Computed values

r2SCAN+rVV10 gives wurtzite BeO with Zn on 50% of the cation sites (stress-free, one quasi-random Be24Zn24O48 cell) an average bond length lav of Be of 1.670 Å.